Simulation summary

PBEsol run on TiZrC2(11-20) surface (R-3m), 8.0 Å thick film finished: D(E) averaged from about 0.2 eV below to about 0.2 eV above EF = 0.424 states/eV per atom
rMS-RPBEl run on Pd4YSb2(001) surface (P42/mnm), 10.8 Å thick film finished: D(E) averaged from about 0.2 eV below to about 0.2 eV above EF = 0.585 states/eV per atom
HSE06 run on LaPdGeN (P4/nmm), (100) surface, 7.9 Å film finished: D(E) averaged from about 0.2 eV below to about 0.2 eV above EF = 0.358 states/eV per atom
mBEEF run on Cr7Mo6(10-11) surface (R-3m), 4.1 Å thick film (remark: doubtful) finished: D(E) averaged from about 0.2 eV below to about 0.2 eV above EF = 1.203 states/eV per atom, spin polarization near EF = 17.40 %, maximum atom-resolved spin moment = 3.379 Bohr magnetons